First-principles data

According to transition-state theory on optB88-vdW//r2SCAN+rVV10 (no better than guessing on published processes), the initial uptake of Mo(CO)6 after the inhibitor ethanol (100 Pa; a full layer wherever it stays) on Mo(110) (clean) vs. a-SiO$_2$ (4.1 OH nm⁻²) (at 10 Pa precursor) (remark: r2SCAN+rVV10 missed its lab check on sticking probabilities; first steps on ideal surfaces, not a film's selectivity; one patch of a glass that a learned potential made; the slab has a lower form; this approach missed its lab check on selectivity; uptake on Mo(110) is rough) has a log10 of the uptake rate on Mo(110) over that on SiO2 (150 °C) of -18.6, a log10 of the uptake rate on Mo(110) over that on SiO2 (250 °C) of -15.6 and a log10 of the uptake rate on Mo(110) over that on SiO2 (350 °C) of -13.5. At the DFT (PBEsol) level, a coherent epitaxial Al film on Au(110) (remark: the same calculation in r2SCAN+rVV10 missed its lab check on wetting; includes a change of the substrate itself; a form with a torn or sheared substrate is lower) shows an energy per atom to add monolayer 1 from the unstrained bulk metal (negative if it wets) of -0.81 eV, an energy per atom to add monolayer 2 from the unstrained bulk metal of 0.12 eV, a change in surface energy from the first monolayer, against the bulk metal of -1.11 J/m², a binding energy per atom of the first monolayer against free atoms (positive if bound) of 4.62 eV and an energy per atom to bury the first monolayer under the substrate's top layer of -0.15 eV. According to optB88-vdW//rev-vdW-DF2, the reaction Ni(EtCp)2* → Ni(cyclo[C(CHCH3)CHCHCHCH])(EtCp)* + H* on Ni(111) (remark: this method puts whole depositions too far uphill) has a reaction energy (each species adsorbed separately) of -1.50 eV. At the r2SCAN+rVV10 level, the band of the symmetric C-H stretch of CH3 bonded to C (3 modes per cell) at the reacting site after the step Si-H* + Hf(NEtMe)4 → Si-Hf(NEtMe)3* + HNEtMe on Si(100)-(2×1):H with one H bonded to each Si of every dimer (supercell cross-section 1.2 nm²) (remark: the product may have lower forms) shows a mean length of the stretching bonds of 1.094 Å and a Cartesian force constant between the bond's two atoms (along the bond) of 29.6 eV/Å². According to rev-vdW-DF2, the band of the O-H stretch of hydrogen-bonded OH bonded to Si (the lower in wavenumber of 2 such; one mode per cell) at the reacting site before the step O-Hf(C5H5)(NMe2)2* → O-HfH(C5H5)(NMe2)* + MeN=CH2 (earlier: HfCp(NMe2)3 binds at O-H and loses NMe2 as HNMe2) on OH-terminated α-cristobalite SiO$_2$(101) with 4.9 single Si-OH groups per nm² (supercell cross-section 1.6 nm²) (remark: such values missed their lab check in r2SCAN+rVV10) has a harmonic wavenumber of 2405 cm-1. At the B3LYP-D4/C-PCM level, the first intermediate in the aqueous cleavage of the Si-N bond of SiH2(NH2)-NHSiH3 (a cluster model of hydrogen-rich nitride or polysilazane) by HF (3 further explicit waters, etchant at 1 mol/L, associative path; at this point: adduct) shows a Si-N distance (bond to the leaving group) of 1.751 Å, a Si-F distance (new bond) of 1.731 Å and an angle between the new bond and the bond to the leaving group of 92 degrees. According to DFT (r2SCAN), C2/m β-Ga$_2$O$_3$ with 4.17% Ce-for-Ga substitution (1.6×10²¹ dopants per cm³) (periodic array of neutral dopants, site beside 6 O, at the undoped r2SCAN lattice, site symmetry m) (remark: the same calculation in HSE06 missed its lab check; dopant states pin the Fermi level, so the carrier count is an estimate) has a change from spin-orbit coupling in the optical effective mass (undoped host with as many electrons in rigid bands) of 0.0 %. According to HSE06 on r2SCAN geometries, an O atom (bonded to 1 In and 3 Zn; 2.86 Å from the defect) at an O vacancy (charge 0; the missing O was bonded to 4 Zn; nearest metals Zn at 1.5 Å, Zn at 1.8 Å, Zn at 2.0 Å, Zn at 2.4 Å and Zn at 3.2 Å) in amorphous In-Zn oxide (In:Zn = 1:5) (remark: such values missed their lab check; a learned potential made the glass) has a quadrupole coupling C_Q of ¹⁷O of -1.65 MHz. According to ωB97M-V//PBE0-D3(BJ), the gas-phase reaction AlMe3 + H2S → AlMe2(SH) + CH4 (remark: not checked against measurements; the barrier from the reactants' complex may be much higher) has an activation enthalpy at 298 K (one step, from separated reactants) of 22.0 kJ/mol, a Gibbs energy of activation at 298 K and 1 bar (one step, from separated reactants) of 67 kJ/mol, a Gibbs energy of activation at 500 K and 1 bar (one step, from separated reactants) of 97 kJ/mol and a Gibbs energy of activation at 700 K and 1 bar (one step, from separated reactants) of 126 kJ/mol. According to optB88-vdW//rev-vdW-DF2, the reaction Ru(dmbd)(CO)3* → Ru(CO)3* + dmbd* on Ru(0001) precovered with 7.5 NH per nm² (1.59 nm² cell, dmbd: 2,3-dimethylbutadiene) (remark: the same calculation in rev-vdW-DF2 missed its lab check on clean surfaces' barriers; a lower path may have been missed; only an estimate, as no saddle converged) has an activation barrier from the adsorbed reactant of 1.09 eV and an energy of the transition state relative to the gas-phase reactant of -1.66 eV. According to DFT (r2SCAN), an B atom dissolved interstitially in amorphous Ta$_4$N$_5$ (largest-void insertion with ionic relaxation, mean of the per-site values) (remark: a learned potential made the glass) has a Bader charge of B (at the easiest hop's saddle) of 0.65 e, a Bader volume of B (at the easiest hop's saddle) of 7.5 Å³, a magnetic moment of B (at the easiest hop's saddle) of 0.0 μB and a distance from B to its nearest atom (at the easiest hop's saddle) of 1.58 Å. At the scalar-relativistic r2SCAN level, an isolated neutral Ne–Tc atom pair (lowest state found, V(r)/(Z_1Z_2e²/4πε_0r)) (remark: not checked against measurements; r2SCAN's free Tc atom has a configuration that isn't the lowest in CCSD(T)) shows a screening function (2.4 Å apart) of 0.000109, a screening function (2.6 Å apart) of 5.87e-05 and a screening function (2.8 Å apart) of 3.05e-05. At the r2SCAN+rVV10 level, dysprosium-doped TiO$_2$ anatase (2 Dy in place of titanium and 1 vacant oxygen site in 16 formula units) (lowest-energy config. found, stress σ = 0, s.g. P1, ideal anatase axes a ≤ b) (remark: not checked against measurements; the anatase cell is probably only metastable) shows a lattice constant a of 3.805 Å, a lattice constant b of 3.807 Å, a lattice constant c of 9.918 Å, a volume per formula unit of 35.92 Å³ and a largest deviation of a cell angle from 90° of 0.2 degrees. At the r2SCAN+rVV10 level, the band of the C-H stretch of CH bonded to two C and Hf (the lower in wavenumber of 2 such; one mode per cell) at the reacting site after the step O-H* + Hf(MeCp)2Me(OMe) → O-Hf(MeCp)2(OMe)* + CH4 on OH-terminated α-Al$_2$O$_3$(0001) with 15.3 bridging OH nm⁻² (supercell cross-section 1.4 nm²) (remark: not checked against measurements; the product may have lower forms) shows an infrared intensity (per cell, field normal to the surface) of 1.3 km/mol. According to r2SCAN+rVV10//rev-vdW-DF2, BH$_2$Cl* → BH$_2$* + Cl* on Ir(111) (remark: not checked against measurements) has a reaction energy (each species adsorbed separately) of -0.38 eV. At the DFT (r2SCAN) level, an O vacancy (charge +1; the missing O was bonded to 3 Ga; nearest metals Ga at 1.8 Å, Ga at 1.8 Å, Ga at 2.6 Å, Ga at 3.5 Å and Ga at 3.5 Å) in amorphous ternary oxide containing gallium and zinc in a mole ratio of 2 to 1 (remark: not checked against measurements; a learned potential made the glass; this form is never the stable one in HSE06) shows a standard deviation of the whole ESR pattern from In, Ga and H hyperfine splittings of 97.1 mT, a standard deviation of the whole ESR pattern from In, Ga and H hyperfine splittings (without the nucleus that adds most) of 10.3 mT and a participation ratio of the spin (as a share of a cell of about 170 atoms) of 0.031.